DFT results

the reaction H2O* + O* → 2 OH* on Si-terminated Mo5Si3(110)
functional: harmonic transition-state theory on r²SCAN+rVV10//rev-vdW-DF2
remark: the same calculation in rev-vdW-DF2 missed its lab check on barriers
common logarithm of the rate constant of the forward reaction in s⁻¹ per site, at 200 °C and unit coverages: 7.9
common logarithm of the rate constant of the forward reaction in s⁻¹ per site, at 300 °C and unit coverages: 8.5
common logarithm of the rate constant of the forward reaction in s⁻¹ per site, at 400 °C and unit coverages: 9.0
lg(k_rev/s⁻¹) at 300 °C, site-normalised, unit coverages: 6.1

reaction Ti(N(CH3)2)2(NH3)(Cp)* → Ti(N(CH3)2)2(NH2)(Cp)* + H* on N/Ti-terminated TiN(100)
functional: harmonic transition-state theory on RPBE//rev-vdW-DF2
remark: the barrier may be too low, as DFT didn't follow the whole path
log10 of the forward rate constant in s⁻¹ at 200 °C: 0.6
log10 of the forward rate constant in s⁻¹ at 300 °C: 2.6
log10 of the forward rate constant in s⁻¹ at 400 °C: 4.0
lg(k_rev/s⁻¹) at 300 °C, site-normalised, unit coverages: 1.6

reaction Rh(C2H4)2(Cp)* → Rh(cyclo[CCHCHCHCH])(C2H4)2* + H* on Rh(111) precovered with 5.1 O per nm², 1.57 nm² surface supercell
functional: harmonic transition-state theory on RPBE//rev-vdW-DF2
remark: may be too fast, as any rise to the separated fragments isn't counted
log10 of the forward rate constant in s⁻¹ at 200 °C: 5.2
log10 of the forward rate constant in s⁻¹ at 300 °C: 6.5
log10 of the forward rate constant in s⁻¹ at 400 °C: 7.4

the reaction MoCp2* + O* → Mo(Cp)* + cyclo[CH(O)CHCHCHCH]* on Mo(110)
functional: harmonic transition-state theory on RPBE//rev-vdW-DF2
remark: only an estimate, as no saddle converged
common logarithm of the rate constant of the forward reaction in s⁻¹ per site, at 200 °C and unit coverages: -7.9
common logarithm of the rate constant of the forward reaction in s⁻¹ per site, at 300 °C and unit coverages: -4.2
common logarithm of the rate constant of the forward reaction in s⁻¹ per site, at 400 °C and unit coverages: -1.6
lg(k_rev/s⁻¹) at 300 °C, site-normalised, unit coverages: 12.4

bond scission in adsorbed SiF3 yielding SiF2* + F* on the Si/Ti-terminated (131) plane of the C54 polymorph of TiSi2 (Miller indices for a < b < c)
functional: harmonic transition-state theory on RPBE//rev-vdW-DF2
log10 of the forward rate constant in s⁻¹ at 200 °C: 11.8
log10 of the forward rate constant in s⁻¹ at 300 °C: 12.0
log10 of the forward rate constant in s⁻¹ at 400 °C: 12.1
lg(k_rev/s⁻¹) at 300 °C, site-normalised, unit coverages: 6.5

AlCl3F* → AlCl2F* + Cl* on Al/Rh-terminated RhAl(110)
functional: harmonic transition-state theory on RPBE//rev-vdW-DF2
log10 of the forward rate constant in s⁻¹ at 200 °C: 6.5
log10 of the forward rate constant in s⁻¹ at 300 °C: 7.6
log10 of the forward rate constant in s⁻¹ at 400 °C: 8.3
lg(k_rev/s⁻¹) at 300 °C, site-normalised, unit coverages: 5.8

CH3C(C)CC(CH2)CH2* → CH3C(C)CC(CH)CH2* + H* on Ru(10-15)
functional: harmonic transition-state theory on r²SCAN+rVV10//rev-vdW-DF2
remark: the same calculation in rev-vdW-DF2 missed its lab check on barriers
log10 of the forward rate constant in s⁻¹ at 200 °C: 7.5
log10 of the forward rate constant in s⁻¹ at 300 °C: 8.4
log10 of the forward rate constant in s⁻¹ at 400 °C: 9.1
lg(k_rev/s⁻¹) at 300 °C, site-normalised, unit coverages: 5.9

splitting of surface-bound CH3NCH2 into surface-bound CH3NCH and one hydrogen adatom on the (001) face of beta-Mo2N terminated by molybdenum and nitrogen
functional: harmonic transition-state theory on RPBE//rev-vdW-DF2
log10 of the forward rate constant in s⁻¹ at 200 °C: 9.9
log10 of the forward rate constant in s⁻¹ at 300 °C: 10.5
log10 of the forward rate constant in s⁻¹ at 400 °C: 10.9
lg(k_rev/s⁻¹) at 300 °C, site-normalised, unit coverages: 8.9
log10 of the reactive sticking probability at 300 °C: 0.0